Calculated properties

| Compound | Space group | Case | Theory | Remark | Result |
|---|---|---|---|---|---|
| MgWPt2 | P4/mmm | Ag substituting for Mg, 1 in 8 | r2SCAN | - | N(E) within ~0.4 eV of E_F 0.462 states/eV per atom |
| (0 0 1) orthorhombic Ru3Rh2CoAl6 surface | Immm | 12.5 Å slab | r2SCAN | - | mean nearest-neighbour distance 2.521 Å; height difference between the highest and lowest nuclei in the film 10.36 Å; minimum interatomic distance 2.494 Å |
| cubic RaHfO3 | Pm-3m | K atom occupying a Ra lattice site (K_Ra), sublattice concentration 1/8 | r2SCAN | - | lattice parameter a 4.198 Å; average distance from the dopant site to its 12 nearest neighbors 2.991 Å; ΔV/V (per-atom volumes) -0.532 % |
| (1 1 0) orthorhombic TaWN2 surface | Cmc21 | 12.2 Å slab | HISS | - | N(E) within ~0.2 eV of E_F 0.255 states/eV per atom |
| (1 0 0) tetragonal LaZnSi surface | I-4m2 | 4.2 Å slab | PBEsol | - | surface energy σ 1.27 J m⁻² |
| monoclinic Zn5SeTe4 | Cm | - | HSE06 | - | theoretical largest energy gap near the Fermi level 2.189 eV; theoretical electronic gap between occupied and empty levels 2.189 eV |
| beta-WB | Cmcm | P atom occupying a B lattice site (P_B), x_P = 25% | r2SCAN | - | N(E) within ~0.4 eV of E_F 0.400 states/eV per atom |
| tetragonal Sr2PdPt3Sb4 | P-4m2 | neutral Sb-on-Sr antisite (Sb_Sr), 30-atom simulation cell, with respect to the elemental phases | PET-OMat-S (machine-learned potential) | - | formation energy E_f 2.78 eV |
| (1 1 0) orthorhombic BaPdS2 surface | Cmcm | 5.7 Å slab | PBEsol | - | surface energy σ 0.38 J m⁻² |
| tetragonal TiMoAl6 | P4/mmm | Si atom occupying an Al lattice site (Si_Al) (next to 8 Al and 4 Ti), sublattice concentration 1/24 | PBEsol | - | N(E) within ~0.4 eV of E_F 0.398 states/eV per atom |
| (1 0 0) tetragonal BaPd2InGe surface | P4/nmm | 6.7 Å slab | LDA | - | N(E) within ~0.2 eV of E_F 0.560 states/eV per atom |
| PbClI | P4/nmm | (100) surface, 11.8 Å film | mBEEF | doubtful: it includes the strain energy of another functional's geometry | surface energy σ 0.00 J m⁻² |